At the HSE06 level, B2 CoGa (Pm-3m) (-1% uniaxial strain along [001]) shows a density of states within about 0.2 eV of the Fermi energy of 0.282 states/eV per atom, an avg. Fermi velocity vF of 4.126 10⁵ m/s, an elastic strain energy of 0.914 meV/atom and a uniaxial normal stress (compression negative) of -2.396 GPa. According to LDA, K2NbRuO6 (P4/mmm) has a density of states within about 0.2 eV of the Fermi energy of 0.397 states/eV per atom and a largest on-site spin moment of 0.000 Bohr magnetons. According to PBEsol, CsAgSiF6 (P312) has a Hill shear modulus of 7.00 GPa, an E_Hill of 19.20 GPa, a single-crystal elastic constant C11 of 47.34 GPa, a single-crystal elastic constant C12 of 37.50 GPa and a single-crystal elastic constant C13 of 13.95 GPa. According to PBEsol, Ti5TaAl2C4 (#156) (remark: without LO-TO splitting) has a highest phonon wavenumber at q = 0 (without LO–TO splitting) of 678 cm-1. At the HSE06+BSE level, lanthanum arsenate (LaAsO4) (#88) (remark: doubtful) shows an EB of the lowest-lying direct exciton of 0.896 eV, an energy of the first bright exciton of 5.581 eV and a BSE refractive index at 589 nm of 1.886. According to PBEsol, ordered Al0.5Ga0.5N (#123) has a volume per atom of 8.9 A^3/atom. According to mBEEF, ordered BaSe0.75Te0.25 (#139) (remark: doubtful: it includes the strain energy of another functional's geometry) has an enthalpy of formation of -2.25 eV atom⁻¹. According to LDA, Rh2PdAuNi4Ge4 (I4mm) (remark: doubtful: it includes the strain energy of another functional's geometry) has a ΔE_mix vs. P4mm RhPdNi2Ge2 and P4mm RhAuNi2Ge2 of -5.046 meV/atom.